Computed values

* Ag13Zn3 (space group Amm2): DFT-r2SCAN electrons per atom (filled shells, Ag 4d) 9.9, band centre from the Fermi level (filled shells, Ag 4d) -4.93 eV, electrons per atom (filled shells, Zn 3d) 10, band centre from the Fermi level (filled shells, Zn 3d) -7.69 eV
* TlVCl$_3$ (space group P6$_3$/mmc): r²SCAN+U+rVV10 electron density of states mass 5.7 m_e, effective density of conduction states at 300 K 3.4e+20 per cm³, distance to the next conduction band of its spin 0.00 eV, hole mass 8.8 m_e, hole density of states mass 15 m_e, effective density of valence states at 300 K 1.4e+21 per cm³